DFT-r2SCAN predicts that monoclinic PdCu₂ (C2/m, #12) has a smallest first-neighbour distance of palladium of 2.552 Å and a distance from palladium to the furthest atom in its first coordination sphere of 2.764 Å.
DFT-r2SCAN gives monoclinic V₂Pd₈NiRu (C2/m, #12) a smallest first-neighbour distance of palladium of 2.657 Å and a distance from palladium to the furthest atom in its first coordination sphere of 2.764 Å.
DFT-r2SCAN predicts that monoclinic ordered Cs₁.₅Rb₀.₅PdTe₂ (C2, #5) has a smallest first-neighbour distance of palladium of 2.669 Å and a distance from palladium to the furthest atom in its first coordination sphere of 2.684 Å.